Computed values

| compound | space group | method | remark | energy relative to the composition-weighted average of In2PAs and In2NAs in their R3m forms [meV/atom] |
|---|---|---|---|---|
| In8P3NAs4 | R3m | r²SCAN | doubtful: it includes the strain energy of another functional's geometry | 17.54 |